Calculated properties

1. protonolysis reaction AlH(CH3)2(g) + CH3SH(g) → Al(CH3S)(CH3)2(g) + H2(g): transition-state theory with Eckart tunneling on PW6B95-D3(BJ)//ωB97X-D3(BJ) (remark: the same calculation in ωB97M-V missed its lab check on rates; overstated, as the saddle lies below the reactants) log10 of the rate constant in cm³ molecule⁻¹ s⁻¹ (100 °C, high-pressure limit) -13.3, log10 of the rate constant in cm³ molecule⁻¹ s⁻¹ (200 °C, high-pressure limit) -13.5, log10 of the rate constant in cm³ molecule⁻¹ s⁻¹ (300 °C, high-pressure limit) -13.6, log10 of the rate constant in cm³ molecule⁻¹ s⁻¹ (400 °C, high-pressure limit) -13.6
2. Ni atom dissolved interstitially in amorphous HfSiO4, E_F at midgap: HSE06 on r2SCAN geometries (remark: not checked against measurements; a learned potential made the glass) most stable charge state 2 e
3. Nb3Al (triniobium aluminide) (Pm-3n, cubic): r2SCAN (remark: not checked against measurements) bulk ballistic conductance per area at 300 K (along [110]) 1.00 ×10¹⁵ S/m²
4. hydroxylated hexagonal La2O3(0001), with 10.0 OH per nm², surface O atom (bonded to 2 H and 2 La; donating 2 H bonds to O; 0.2 Å above the adsorbate-free surface's top heavy atom) beside reacted SiH2I2 (split into H2ISi (on O) and I (on La)), coverage 0.83 per nm²: r2SCAN+rVV10 (remark: one of several forms of this termination; the surface is metastable, as it has a lower form; other products may be lower) shortest bond length O-H 0.97 Å, longest bond length O-H 1.02 Å, shortest bond length O-La 2.58 Å, longest bond length O-La 3.00 Å, shortest hydrogen-bond length from H to its acceptor (donated to O) 1.53 Å
5. La,H-codoped polar orthorhombic ZrO2 (Pca2₁) with La on 6.25% of cation sites and H on 3.12% of anion sites, unstressed, a single quasi-random Zr30La2O62H2 supercell, uniform P reversal in which polar and spacer layers trade places: LDA (remark: not checked against measurements) switching barrier 54.6 meV per formula unit, energy of the reversed state relative to the start, with the dopants left in place 34.2 meV per formula unit, spontaneous polarization (half the charge switched along c) 52.2 μC/cm²
6. RuO2 (ruthenium dioxide) (P42/mnm, tetragonal), Ar bound to the Ru vacancy: r2SCAN (remark: not checked against measurements; run without spin, though r2SCAN would give the crystal moments; the small cell strains the interstitial, raising its energy) log10 of the vacancies per host atom needed to trap half of the Ar (100 °C) -68.0, log10 of the vacancies per host atom needed to trap half of the Ar (400 °C) -37.7, log10 of the vacancies per host atom needed to trap half of the Ar (800 °C) -23.6
7. amorphous SiO2 on an amorphous InGaZnO4 substrate (structural model 2), N on O's site with added H (charge +6; 0.2 Å into the amorphous InGaZnO4 from the interface; nearest its centre are O at 1.4 Å, O at 1.9 Å and N at 1.9 Å) in a stack: PBEsol on HSE06 geometries (remark: atoms' shifts narrowly missed their lab check; one small model of the interface; includes a wider rearrangement of the stack; an unsure alignment) initial-state O 1s binding-energy shift caused by the defect (one atom 3.8 Å from the defect's centre) 1.12 eV, initial-state In 3d binding-energy shift caused by the defect (one atom 4.2 Å from the defect's centre) 1.26 eV, initial-state Si 2p binding-energy shift caused by the defect (one atom 4.4 Å from the defect's centre) 1.49 eV, initial-state O 1s binding-energy shift caused by the defect (one atom 4.5 Å from the defect's centre) 1.59 eV
8. amorphous In-Ga-Zn oxide (In:Ga:Zn = 1:2:1), O atom (bonded to 2 In and 2 Ga at 2.01 to 2.34 Å), defect-free, quenched sample 7: r2SCAN with semicore states (remark: such values missed their lab check; a learned potential made the glass; the sign means little, as η is near 1) quadrupole coupling C_Q of ¹⁷O -1.73 MHz
9. beta-gallium oxide, defect pair of an Al-on-Ga substitution and a Li-on-Ga substitution, charge -1, spin 1/2, on the Ga site with 4 O at a mean 1.84 Å and the Ga site with 6 O at a mean 2.00 Å, about C1 symmetry, nucleus: Al with 6 O at 1.78 to 2.05 Å, part of the defect, 4.31 Å from the atom with the most spin: DD-PBE0 on HSE06 geometries quadrupole coupling eQVzz/h of ²⁷Al -7.86 MHz, net spin on the atom (in its Voronoi cell) 0.000 electrons
10. a-InGaZnO (In:Ga:Zn = 2:1:3), Zn atom (bonded to 4 O; 2.27 Å from the defect) at interstitial H (charge +1; as a hydroxyl; nearest metals Zn at 2.3 Å, Zn at 2.5 Å, Zn at 2.5 Å, Zn at 2.6 Å and Ga at 2.8 Å): r2SCAN (remark: not checked against measurements; a learned potential made the glass; without the cell's charged background, about 0.2 eV higher per unit of positive charge; with the core hole its sign may differ) initial-state Zn 1s binding-energy shift (relative to its element's mean in the defect-free film) 0.30 eV, initial-state Zn 1s binding-energy shift (relative to the same atom without the defect) 0.09 eV
11. a-InGaZnO (In:Ga:Zn = 2:1:1), Ga atom (bonded to 4 O; 3.53 Å from the defect) at an O vacancy with one H 2.1 Å away (charge -1; as H on metal; the missing O was bonded to 2 Ga and 1 Zn; the metals nearest to the vacant site are Ga at 1.6 Å, Zn at 1.9 Å, Ga at 1.9 Å, Ga at 2.7 Å and Zn at 3.4 Å): HSE06 on r2SCAN geometries (remark: such values missed their lab check; a learned potential made the glass; it may ionize in a larger cell; metals trap two of the electrons, and in HSE06 such forms are almost never as stable as charge +1; the sign means little, as η is near 1) quadrupole coupling C_Q of ⁷¹Ga -4.8 MHz
12. reaction Si2H6* → 2 SiH3* on Si-terminated PtSi(011) (axes b < a < c) precovered with 15.8 Si per nm², cell cross-section 1.58 nm^2: harmonic transition-state theory on r2SCAN+rVV10//rev-vdW-DF2 (remark: the same calculation in rev-vdW-DF2 missed its lab check on clean surfaces' barriers; the search may have missed a lower arrangement of the layer) log10 of the forward rate constant in s⁻¹ (200 °C) 0.0, log10 of the forward rate constant in s⁻¹ (300 °C) 2.1, log10 of the forward rate constant in s⁻¹ (400 °C) 3.5, log10 of the reaction probability per collision from the gas (300 °C) -9.6
13. [MoO4]²⁻(aq) + C6H6O(aq) ⇌ [MoO3(C6H5O)(OH)]²⁻(aq), ligand, in any protonation state: phenolate: ωB97M-V/SMD//B3LYP-D4 with 12 explicit outer waters plus a DLPNO-CCSD(T) correction found without them (remark: not checked against measurements, and ωB97M-V/SMD's mean absolute error on binding constants is 2.5 log units) log10 of the equilibrium constant at 25 °C -4.0
14. InAl3P4 (P-43m, cubic), interstitial Mo, ordered phase of the alloy: DD-RSH-CAM (remark: a lower state may be missing; a further charge may be stable; a charge may not be stable; this method missed its lab check) highest stable charge 3 e
15. a single In adatom at an A step (with a square microfacet) of Ni(111): RPBE (remark: the same calculation in r2SCAN+rVV10 missed its lab check on metal adatoms) adsorption energy at the step's foot, from the free atom (negative if bound) -3.137 eV
16. m-ZrO2(010) with TiN(001) top and bottom electrodes and 5.5 additional O atoms per nm², interstitial O (2.5 Å into the monoclinic ZrO2(010) from the electrode's outer plane; nearest its centre are O at 0.0 Å, Ti at 1.7 Å and Zr at 2.3 Å) in a stack: PBEsol on r2SCAN geometries (remark: atoms' shifts narrowly missed their lab check; one small model of the interface; includes a wider rearrangement of the stack; atoms move off their sites) initial-state Ti 2p binding-energy shift caused by the defect (one atom 3.2 Å from the defect's centre) 0.03 eV, initial-state O 1s binding-energy shift caused by the defect (one atom 3.3 Å from the defect's centre) -0.08 eV, initial-state Zr 3d binding-energy shift caused by the defect (one atom 3.5 Å from the defect's centre) -0.15 eV, initial-state N 1s binding-energy shift caused by the defect (one atom 3.6 Å from the defect's centre) -0.46 eV
17. α-cristobalite SiO2(101) with 4.9 single silanols per nm², reaction O-SiH(NMe2)2* + H2O → O-Si(NMe2)2(OH)* + H2 (co-reactant's ligand exchange; following O-H* + SiH(NMe2)3 → O-SiH(NMe2)2* + HNMe2; the grafted Si is bonded to one O of the surface), 1.63 nm² cell: HSE06-D3(BJ)//r2SCAN+rVV10 (remark: not checked against measurements; includes a rearrangement after desorption) desorption energy of the gaseous product -0.41 eV
18. low-density amorphous InGaZnO4 (5.24 g/cm³), In atom (bonded to 6 O; 3.63 Å from the defect) at an O vacancy holding two H (charge 0; as two H on metals; the missing O was bonded to 1 In, 1 Ga and 1 Zn; nearest metals Ga at 1.7 Å, Zn at 2.0 Å, In at 2.6 Å, Zn at 3.0 Å and In at 3.6 Å): HSE06 on r2SCAN geometries (remark: such values missed their lab check, which had only other elements; a learned potential made the glass; includes a lasting rearrangement of the glass) quadrupole coupling C_Q of ¹¹⁵In 204 MHz
19. NH2 on H-terminated 4H-SiC(000-1), all top-layer C dangling bonds capped by H, molecular adsorption, coverage 1.02 nm⁻²: rev-vdW-DF2//r2SCAN+rVV10 (remark: not checked against measurements; at best metastable, as a reacted form is lower in r2SCAN+rVV10; a bond of the surface opens) adsorption energy (negative if bound) -0.54 eV
20. the second transition state in the aqueous cleavage of the Si-Ge bond of SiH(OH)2-GeH3 (a cluster model of SiGe) by OH⁻ with N(CH3)4⁺, 3 further explicit waters, etchant at 1 mol/L, its parts already together, associative path; at this point: Si-Ge breaks: ωB97M-V/SMD//B3LYP-D4 Si-Ge Wiberg bond order (bond to the leaving group) 0.51, intrinsic atomic orbital charge on the central Si 1.48 e, intrinsic atomic orbital charge on the leaving Ge -0.19 e
21. rutile TiO2 codoped with 1 Ga_Ti and 1 P_Ti per 8 f.u., minimum-energy arrangement among those tried, cell and ions relaxed to zero stress, Cm, a ≤ b along the undistorted rutile axes, single-domain state, fixed cell, 0 K: r2SCAN+rVV10 with PBEsol's Born charges and ε∞ (remark: this method missed its lab check; functionals give different space groups; the cell is polar, so this may be a frozen ferroelectric's response; its force constants are noisier than usual; undoped rutile TiO2 comes out much too soft) polarization induced by 1 MV/cm (along b, in the softer sense) 7.49 μC/cm², energy density stored at 1 MV/cm (along b, in the softer sense) 3.49 J/cm³
22. fluorinated α-Al2O3 (0001) surface with an F coverage of 10.2 nm⁻², ligand transfer F* + Al(CH3)3 → CH3* + AlF(CH3)2, which hands CH3 to a top Al atom (originally bonded to 2 O and 2 F; already with 2 CH3 in place of as many F), 1.37 nm^2 surface supercell: HSE06-D3(BJ)//r2SCAN+rVV10 (remark: not checked against measurements; other bonds change too; the product has a lower form; the starting surface has a lower form) reaction energy (from the separated reactants to the separated products) 3.00 eV, desorption energy of the gaseous product 2.40 eV
23. hydroxylated m-HfO2(-111) with 2.3 terminal and 2.3 bridging OH groups per nm², reaction O-H* + FeCp2 → O-Fe(C5H5)* + CpH (first ligand exchange), periodic surface cell, 1.31 nm²: transition-state theory on r2SCAN+rVV10 (remark: this method missed its lab check on barriers; a spin crossing wasn't calculated; its electronic state is in doubt; the path was followed in a higher electronic state) log10 of the rate constant of crossing the barrier in s⁻¹ (from the adsorbed state, 100 °C) -12.7, log10 of the rate constant of crossing the barrier in s⁻¹ (from the adsorbed state, 200 °C) -7.2, log10 of the rate constant of crossing the barrier in s⁻¹ (from the adsorbed state, 300 °C) -3.6, log10 of the rate constant of crossing the barrier in s⁻¹ (from the adsorbed state, 400 °C) -1.0
24. amorphous indium zinc oxide with an atomic In:Zn ratio of 1:2, O atom (bonded to 3 In and 1 Zn; 2.76 Å from the defect) at interstitial H (charge -1; as H on metal; nearest metals Zn at 1.6 Å, Zn at 1.8 Å, Zn at 2.5 Å, In at 2.9 Å and Zn at 3.3 Å): r2SCAN (remark: not checked against measurements; a learned potential made the glass; usually not the lowest form at this charge; without the cell's charged background, about 0.2 eV higher per unit of positive charge; with the core hole its sign may differ) initial-state O 1s binding-energy shift (relative to its element's mean in the defect-free film) 0.08 eV, initial-state O 1s binding-energy shift (relative to the same atom without the defect) 0.14 eV
25. gas-phase ion-pair formation e⁻ + Ti(OMe)3(OSiMe3) → Ti(OMe)2(OSiMe3)⁺ + OCH3⁻ + e⁻: B2GP-PLYP-D3(BJ)//ωB97X-D3(BJ) (remark: not checked against measurements) thermochemical threshold energy at 0 K 9.09 eV
26. TiO2(001) (anatase, hydroxylated, terminal OH at 4.7 nm⁻²), N atom (in C10H31N5Ta; bonded to 2 C and Ta; one of 4 alike) of reacted Ta(NMe2)5 (turned into C10H31N5Ta (with H from the slab, on O)), θ = 0.78 nm⁻²: r2SCAN on r2SCAN+rVV10 geometries (remark: the real surface's full reconstruction is left out; other products may be lower) Bader charge of N (ground state) -1.25 e, Bader charge of N (with the core hole, counting its charge) -1.19 e, adsorbate's gain of Bader electrons with the core hole (which overstates the charge transfer) 0.13, range of the initial-state N 1s shifts over the like atoms (highest less lowest) 0.32 eV
27. shorted capacitor of wurtzite Al0.67Sc0.33N (0001) on Pt(111) and under W-ended WN(0001), 8 cation planes thick, ordered alloy with zigzag chains of the rarer cation, fcc Pt and NiAs-type WN strained to fit the film, abrupt single-domain model, polarized toward the top interface: r2SCAN+rVV10 (remark: not checked against measurements) out-of-plane polarization in the film's middle as a share of the bulk's 98 %
28. gaseous AlMe2(OiPr), name: isopropoxodimethylaluminium (DMAI): G0W0@ωB97X-D3(BJ)//ωB97X-D3(BJ) (remark: not checked against measurements) binding energy of occupied level 2 (counted from the highest, with levels of like energy grouped) 10.3 eV, binding energy of occupied level 3 (counted from the highest, with levels of like energy grouped) 10.7 eV, binding energy of occupied level 4 (counted from the highest, with levels of like energy grouped) 12.1 eV, binding energy of occupied level 5 (counted from the highest, with levels of like energy grouped) 12.7 eV, binding energy of occupied level 6 (counted from the highest, with levels of like energy grouped) 13.0 eV, binding energy of occupied level 7 (counted from the highest, with levels of like energy grouped) 13.7 eV
29. W atom dissolved interstitially in amorphous Zr2Al2O7, charge q = +1, E_F − E_VBM = E_g/2, mean of the per-cell minimum-energy sites: HSE06 on r2SCAN geometries (remark: not checked against measurements; a learned potential made the glass) solution energy (against a free W atom) -4.29 eV
30. dissociation of H from adsorbed AlH2(N(CH3)3), leaving AlH(N(CH3)3)* with H* also adsorbed, on the Al-terminated (100) facet of NiAl: RPBE//rev-vdW-DF2 activation barrier from the adsorbed reactant 0.28 eV
31. initially clean Mo(110) with 10.7 H atoms added per nm², recoil ejection of Mo from the surface, kick along the outward normal to Mo, 10 Mo-Mo and 3 Mo-H bonds to the surface, 1.06 Å below the highest atom, 0.84 nm² cell at 0 K, one trajectory at 8.651 eV recoil: r2SCAN molecular dynamics kinetic energy of the Mo along the normal (at 13.95 fs) 7.35 eV, kinetic energy of the Mo along the normal (at 27.15 fs) 6.10 eV, kinetic energy of the Mo along the normal (at 42.55 fs) 4.85 eV, kinetic energy of the Mo along the normal (at 57.95 fs) 3.72 eV, kinetic energy of the Mo along the normal (at 77.75 fs) 2.55 eV, kinetic energy of the Mo along the normal (at 104.15 fs) 1.55 eV
32. orthorhombic HfO2 (Pbcn, nonpolar) doped with 6.25 cation% Al and 3.12 anion% H, fully relaxed Hf30Al2O62H2 supercell, one special quasi-random structure: HSE06 on r2SCAN+rVV10 geometries (remark: not checked against measurements) calculated band gap (counting any defect levels) 6.22 eV